Calculated properties

Calculations on MgB2C2 in I4/mcm, tetragonal with r2SCAN meta-GGA yield a high-frequency dielectric constant of 13.69, a lowest zone-center optical phonon frequency of 91 cm⁻¹ and a wavenumber of the highest vibrational mode at the Brillouin zone center with TO–LO splitting of 1389 cm⁻¹.
Calculations on AgNaAs2Te4 in R-3m, rhombohedral with r2SCAN meta-GGA yield a high-frequency dielectric constant of 25.58.
With r2SCAN meta-GGA, we obtain for Rb2Zn2TeS4 in C2/m a high-frequency dielectric constant of 5.22.
Calculations on CuLaTeSe in P2_1/m, monoclinic with r2SCAN meta-GGA yield a high-frequency dielectric constant of 10.07, a lowest zone-center optical phonon frequency of 47 cm⁻¹ and a phonon ω_max of 200 cm⁻¹.
Calculations on Sb2SiO5 in C2/c, monoclinic with r2SCAN meta-GGA yield a high-frequency dielectric constant of 3.44, a lowest zone-center optical phonon frequency of 25 cm⁻¹, a wavenumber of the highest vibrational mode at the Brillouin zone center with TO–LO splitting of 1100 cm⁻¹ and an average polar-mode frequency ⟨ω⟩ of 65 cm⁻¹.
Calculations on BeKAs in C2/m, monoclinic with r2SCAN meta-GGA yield a high-frequency dielectric constant of 5.37, a lowest zone-center optical phonon frequency of 59 cm⁻¹ and a wavenumber of the highest vibrational mode at the Brillouin zone center with TO–LO splitting of 649 cm⁻¹.
Calculations on Bi2Ge2S5 in P-3m1, trigonal with r2SCAN meta-GGA yield a high-frequency dielectric constant of 16.77.
With r2SCAN meta-GGA, we obtain for Sr2ClF3 in P-3m1 a high-frequency dielectric constant of 2.55, a lowest zone-center optical phonon frequency of 98 cm⁻¹, a wavenumber of the highest vibrational mode at the Brillouin zone center with TO–LO splitting of 404 cm⁻¹ and an average polar-mode frequency ⟨ω⟩ of 148 cm⁻¹.
With r2SCAN meta-GGA, we obtain for PtK2Se2 in Immm, orthorhombic a high-frequency dielectric constant of 5.50, a wavenumber of the softest optical phonon of 65 cm⁻¹, a wavenumber of the highest vibrational mode at the Brillouin zone center with TO–LO splitting of 229 cm⁻¹, a highest principal index of refraction of 2.83 and an average Born effective charge of Pt of 0.44 e.
With GGA-PBE, we obtain for ZrGeO4 in P-42_1m, tetragonal a high-frequency dielectric constant of 5.02, a lowest zone-center optical phonon frequency of 82 cm⁻¹ and a wavenumber of the highest vibrational mode at the Brillouin zone center with TO–LO splitting of 768 cm⁻¹.
With r2SCAN meta-GGA, we obtain for RbGeBrCl2 in Pna21 a high-frequency dielectric constant of 3.14, a lowest zone-center optical phonon frequency of 20 cm⁻¹ and a wavenumber of the highest vibrational mode at the Brillouin zone center with TO–LO splitting of 303 cm⁻¹.
With r2SCAN meta-GGA, we obtain for Sr2Tl2O3 in R-3m, rhombohedral a high-frequency dielectric constant of 5.42, a lowest zone-center optical phonon frequency of 29 cm⁻¹ and a wavenumber of the highest vibrational mode at the Brillouin zone center with TO–LO splitting of 464 cm⁻¹.